First-principles data

* CdZnSnO4 (space group Pmma): GGA-PBEsol VRH shear modulus G 50.16 GPa, E_VRH 135.0 GPa, polycrystalline Poisson's ratio ν (Hill average) 0.346, polycrystalline longitudinal sound velocity 5.666 km s⁻¹, transverse elastic wave velocity in the polycrystal 2.749 km s⁻¹
* CdTi2Br4 (space group C2/m, #12): PET-OMat-S (machine-learned potential) (remark: doubtful: it relaxed to a cell whose proportions differ from the given one's by over 8%) formation energy from the elements -1.02 eV per atom
* SiSSe (space group P21/c), +1% uniaxial strain along [001]: r2SCAN+D3(BJ) strong-absorption onset (α = 10 μm⁻¹) 3.811 eV, 589 nm reflectivity 17.87 %, optical constant n at 589 nm 2.465, extinction coefficient k at 589 nm 0.000, optical constant n at 193 nm 2.476, extinction coefficient k at 193 nm 1.575
* Pt2Ni3Si4 (space group P3m1): r2SCAN+rVV10 density of states within about 0.2 eV of the Fermi energy 0.446 states/eV per atom
* Ag3Pt (space group Pm-3m, #221): r²SCAN polycrystalline longitudinal sound velocity 3.811 km s⁻¹, transverse elastic wave velocity in the polycrystal 1.729 km s⁻¹, Debye temperature from elastic constants 227.4 K
* CrPt7 (space group I4/mmm), -3% uniaxial strain along [001]: SevenNet-l3i5 (machine-learned potential) V/N 15.3 Å³ per atom
* Al2PtRh2IrMn2 (space group I-4, #82): r2SCAN+rVV10 formation energy from the elements -0.86 eV per atom
* BiTh (space group Pm-3m, #221): PET-MAD-S 1.6 (machine-learned potential) VRH shear modulus G 13.88 GPa, E_VRH 38.97 GPa, stiffness matrix element C11 85.48 GPa, stiffness matrix element C12 58.40 GPa, stiffness matrix element C44 14.11 GPa, polycrystalline Poisson's ratio ν (Hill average) 0.404